Simulation summary

Q: What does r2SCAN on HSE06 geometries give for an oxygen interstitial in m-HfO2 (charge +1, spin 1/2, about C1 symmetry, nucleus: O with 1 O at 1.38 Å and 3 Hf at 2.17 to 2.34 Å, 1.38 Å from the atom with the most spin)?
A: The nuclear quadrupole coupling constant of ¹⁷O is -15.4 MHz and the local spin population from Voronoi analysis is 0.143 electrons.

Task: estimate the r2SCAN on HSE06 geometries result for fluorine at the oxygen position complexed with boron at the silicon position in alpha-quartz SiO2 (P3221) (charge -1, spin 1/2, about C1 symmetry, nucleus: O with 2 Si at 1.60 to 1.65 Å, 1.65 Å from the atom with the most spin, the higher in isotropic coupling's size of 2 such) (remark: this charge is never the stable one).
Answer: nuclear quadrupole coupling constant of ¹⁷O -5.33 MHz and local spin population from Voronoi analysis 0.037 electrons